Simulation summary

At the r2SCAN+rVV10 level, Hf3Sn5S12 (No. 6) shows a shear modulus μ of 21 GPa and a Young's modulus of 51 GPa.